free pair of neutral argon and iron atoms, lowest electronic state found, the interaction energy over the bare nuclei's repulsion by scalar-relativistic r2SCAN (remark: not checked against measurements) => screening function (3 Å apart) 2.15e-05
low-density a-InGaZnO₄ model with ρ = 4.75 g·cm⁻³, In atom (bonded to 4 O and 1 H; to 5 O without the defect; 1.97 Å from the defect) at an O vacancy holding one H (charge +1; as H on metal; the missing O was bonded to 3 In; nearest metals In at 2.2 Å, In at 2.2 Å, In at 3.0 Å, Zn at 3.2 Å and In at 3.7 Å) by r²SCAN (remark: such values missed their lab check, which had only other elements; a learned potential made the glass) => quadrupole coupling C_Q of ¹¹⁵In 223 MHz, field-gradient asymmetry η 0.65
reaction of liquid water with Si(GeH₃)₂F-H (a cluster model of SiGe) that breaks the Si-H bond, 3 further explicit waters, in pure water, associative path by ωB97M-V/C-PCM//B3LYP-D4 (remark: this method missed its lab check; the change with temperature is unreliable) => log10 of the Eyring rate per bond in s⁻¹ (80 °C, in pure water) -0.9, log10 of the Eyring rate per bond in s⁻¹ (160 °C, in pure water) 0.2
second transition state in the aqueous cleavage of the Si-C bond of Si(OSiH3)3-CH3 (a cluster model of a low-k organosilicate) by NH2O⁻, 3 further explicit waters, etchant at 1 mol/L, associative path; at this point: Si-O forms by ωB97M-V/SMD//B3LYP-D4 => Si-C Wiberg bond order (bond to the leaving group) 0.72, intrinsic atomic orbital charge on the central Si 1.72 e, intrinsic atomic orbital charge on the leaving C -0.91 e, Si-O Wiberg bond order (forming bond) 0.19
HNMe2 adsorbed on amorphous SiO2 with 4.1 F per nm², coverage 0.69 per nm², intact by r2SCAN+rVV10 (remark: one small patch, and a learned potential made the glass; the surface is metastable, as it has a lower form) => net Bader charge on the adsorbate 0.08 e, vacuum level shift on adsorption -0.97 eV
free-standing HfO₂ slab (parent phase: monoclinic P21/c, orientation: (110), cation layers: 7), bare by r2SCAN+rVV10 (remark: not checked against measurements) => spacing between cation layers 1 and 2 (counted from the face with the higher vacuum level) 1.833 Å, spacing between cation layers 2 and 3 (counted from the face with the higher vacuum level) 1.643 Å, spacing between cation layers 3 and 4 (counted from the face with the higher vacuum level) 2.068 Å, spacing between cation layers 4 and 5 (counted from the face with the higher vacuum level) 1.476 Å, spacing between cation layers 5 and 6 (counted from the face with the higher vacuum level) 2.233 Å, spacing between cation layers 6 and 7 (counted from the face with the higher vacuum level) 1.269 Å
Si(100)-(2×1), with one H on each dimer atom, etch step H2O2(g) → H2O (near the surface, with no covalent bond to it) + O (on the site's own Si and its neighbour Ge), with the surface's Si-Ge (the named bond) parted (the first reaction of H2O2 near the Si-Ge dimer bond of (*Ge)2(*GeH)SiH; Ge in place of three of the site's Si neighbours), 1.18 nm² cell by RPBE//r2SCAN+rVV10 (remark: r2SCAN+rVV10 missed its lab check on barriers; another bond may react more easily) => activation barrier (from the adsorbed state) 0.68 eV, transition-state energy (relative to the separated reactants) 0.77 eV, reverse barrier 4.69 eV, overall barrier (largest rise from any state to a later one) 0.77 eV
Ge–Si oxidation reaction between HO₂⁻ and the GeH(GeH₃)(SiH₃)–SiH₃ molecular cluster model of SiGe in aqueous solution, 3 further explicit waters, etchant at 1 mol/L, multistep oxidation by ωB97M-V/C-PCM//B3LYP-D4 (remark: this method missed its lab check; no saddle was found, so a constrained structure stands in for it) => Gibbs energy of the second transition state relative to the separated reactants (Ge-Si breaks, 25 °C) -2.7 kJ/mol